DFT results

Calculations on a single C adatom on Re(0001) with r2SCAN+rVV10 yield a nearest Re neighbor distance in the transition-state geometry of the most favorable hop of 1.90 Å, a saddle-point height over the outermost atom of the clean surface, lowest-energy hopping path of 1.20 Å, a Bader charge at the saddle point for the most favorable hop of -0.96 e and a magnitude of the adatom's Hirshfeld spin moment at the transition state of the lowest-barrier hop of 0.00 Bohr magnetons.